DFT results

DFT (r2SCAN) gives the (10-10) surface of GeN2ScTi2 (P6_3/mmc) a work function φ of 3.37 eV.
DFT (r2SCAN) gives the (010) surface of GaMn (Pnma) a work function φ of 4.31 eV.
DFT (r2SCAN) predicts that the (110) surface of TiNiCu (I4mm) (no spin) has a work function φ of 4.59 eV.
DFT (r2SCAN) gives the (11-24) surface of GaH2RuTh (P6_3/mmc) a work function φ of 3.79 eV.
r2SCAN+rVV10 predicts that the (100) surface of Nb7S16Sn (Pmma) has a work function φ of 6.15 eV.
r2SCAN+rVV10 gives the (001) surface of NbTe2Zr2 (I4/mmm) a work function φ of 4.10 eV.
DFT (r2SCAN) predicts that the (111) surface of beta-BMo (Cmcm) has a work function φ of 4.74 eV.
DFT (r2SCAN) predicts that the (0001) surface of Nb4S8Sm (P6_3/mmc) has a work function φ of 2.68 eV.
DFT (r2SCAN) gives the (211) surface of HfZr2S (P42/n) a work function φ of 3.61 eV.
DFT (r2SCAN) predicts that the (110) surface of Zr6CuAu2 (I4/mmm) has a work function φ of 3.80 eV.
DFT (r2SCAN) predicts that the (110) surface of CNNdTh (P4/nmm) has a work function φ of 2.60 eV.
DFT (r2SCAN) gives the (2-1-11) surface of Sc6Ta3C8 (P-31m) a work function φ of 2.96 eV.